DFT results

DFT (r2SCAN) run on GaN (wurtzite), Zn content 4.17% and Ge content 4.17% of cation sites, zero stress, single Ga44Zn2Ge2N48 SQS, homogeneous polarization switching via the nonpolar h-BN-like phase (remark: the same calculation in r2SCAN+rVV10 missed its lab check; real films switch at far lower fields) finished: intrinsic coercive field from the path's steepest slope (forward) = 38.8 MV/cm, intrinsic coercive field from the path's steepest slope (backward) = 39.2 MV/cm
RPBE//r²SCAN+rVV10 run on α-AlF3(11-20), reaction Al(HCOO)* + F* + HCOOH(g) → Al(HCOO)2* + HF(g) at a top Al atom (originally bonded to 5 F), lateral cell area of 1.39 nm² (remark: not checked against measurements) finished: reaction energy of the ligand's uptake = -0.39 eV
PBE0-D3(BJ)/SMD//B3LYP-D4 run on wet chemical oxidation of the Cd-S bond in CdS (cluster model Cd(OH)(H2O)2-SH) by aqueous Br2, 3 additional explicit water molecules, 1 M etchant, stepwise oxidation (remark: this method missed its lab check; the metal has fewer neighbors than in many solids, so may react far more easily than its film; the metal may hold too few waters; ωB97M-V's barriers on metals are below measured ones) finished: Gibbs energy barrier at 25 °C (largest rise from the reactants or any minimum reached first) = 49.5 kJ/mol, log10 of the Eyring rate per bond in s⁻¹ (25 °C, 1 mol/L of etchant) = 4.1
r²SCAN+rVV10 run on t-PbZr0.5Ti0.5O3(001) (space group P4mm) between Co-terminated CoAl(001) electrodes in short circuit, 17 cation planes thick, ending in (Zr,Ti)O2, ordered alloy, CsCl-type CoAl strained to fit the film, abrupt single-domain model, at the interface that the polarization points toward (remark: not checked against measurements) finished: areal density of contacts from the film's Zr to the electrode's Co = 12.6 per nm², shortest length of contacts from the film's Zr to the electrode's Co = 2.65 Å, mean length of contacts from the film's Zr to the electrode's Co = 2.65 Å, areal density of contacts from the film's Zr to the electrode's Al = 3.1 per nm², shortest length of contacts from the film's Zr to the electrode's Al = 3.01 Å, mean length of contacts from the film's Zr to the electrode's Al = 3.01 Å
PBE0-D3(BJ)/SMD//B3LYP-D4 with 12 explicit outer waters run on [Co(C4H5O6)(H2O)4]2+ = [Co(C4H4O6)(H2O)4]+ + H+ (aqueous), ligand, in any protonation state: L-tartrate (remark: the same calculation in ωB97M-V/SMD missed its lab check; the method's mean absolute error on like measurements is 2.2 log units) finished: pKa at 25 °C = 0.3
ωB97M-V/SMD//B3LYP-D4 run on the aqueous cleavage of the Al-N bond of Al(OH)F(H2O)-NHAl(OH)2(H2O) (a cluster model of AlN) by water, 3 further explicit waters, in pure water, hydrolysis (remark: this method missed its lab check; includes the metal's uptake of water; the metal may hold too few waters; forms with a further bridge, which can be much lower, were left out) finished: Gibbs energy of the reactant complex relative to the separated reactants (25 °C) = -14.9 kJ/mol, Gibbs energy of the transition state relative to the separated reactants (Al-N breaks, 25 °C) = 38.6 kJ/mol, Gibbs energy of the product complex relative to the separated reactants (25 °C) = -64.2 kJ/mol
ωB97X-D3(BJ) run on reactant complex of the gas-phase protolysis Ni(tmeda)Cl2 + (CH3)2NNH2 → Ni(CH3N(CH3)NH)(tmeda)Cl + HCl, triplet; tmeda: tetramethylethylenediamine finished: entropy at 298 K and 1 bar relative to the separated reactants = -200.0 J/(mol K), total Hirshfeld charge on the first reactant's atoms = -0.10 e, net spin population on the first reactant's atoms = 1.93
optB88-vdW on rev-vdW-DF2 geometries run on clean Al(111) single-crystal surface, ordered monolayer of the thiol C8H18S (R-SH → RS* + ½ H2, R = octyl), areal density 3.63 nm⁻², 1-molecule supercell (remark: not checked against measurements; noisy by about 0.05 eV) finished: work function of the uncoated surface = 4.22 eV
PBEsol ΔSCF on r²SCAN+rVV10 geometries run on dehydrated amorphous SiO2 surface exposing strained silicon atoms and bearing 1.4 free OH groups per square nanometer, Zr atom (bonded to 4 N, and to O of the surface) of intact adsorbed Zr(NMe2)4, 0.69 nm⁻² coverage (remark: its lab check passed, but had no case like this; one small patch, and a learned potential made the glass; the surface is metastable, as it has a lower form; its calibration, in a metal, may not carry over; less sure for a transition metal in a compound) finished: core-level Zr 3d5/2 binding energy (from the vacuum level of the adsorbate-free surface, calibrated to one measured line) = 186.83 eV
r²SCAN+rVV10 run on zinc blende AlN with Be on 16.7% of the cation sites and Si on 16.7% of the cation sites, stress-free, one quasi-random Al32Be8Si8N48 cell (remark: the same calculation in HSE06 missed its lab check) finished: theoretical band gap (counting any defect levels) = 3.37 eV
DFT (r2SCAN) run on regular Sn-O bond near the interface of amorphous SiO2 on rutile SnO2(101), 0.8 Å into the rutile SnO2 from interface 1, total charge 0, reaction: Sn-O + H2 → Sn-H + H-O (remark: one path at one site in one model; the bonds that change differ from those named; only H's modes are counted; not checked against measurements) finished: zero-point correction to the forward barrier (with hydrogen) = -0.102 eV, zero-point correction to the forward barrier (with deuterium) = -0.072 eV, zero-point correction to the reverse barrier (with hydrogen) = -0.117 eV, zero-point correction to the reverse barrier (with deuterium) = -0.083 eV, zero-point correction to the reaction energy (with hydrogen) = 0.015 eV, zero-point correction to the reaction energy (with deuterium) = 0.011 eV
rev-vdW-DF2 run on hydroxylated monoclinic HfO2(-111), with 2.3 terminal OH and 2.3 bridging OH per nm², band of the bend of OH bonded to two Hf (the lower in wavenumber of 2 such; one mode per cell) at the reacting site before the step O-H* + AlEt3 → O-AlEt2* + C2H6, 1.3 nm² cell (remark: such values missed their lab check in r2SCAN+rVV10) finished: harmonic wavenumber = 947 cm-1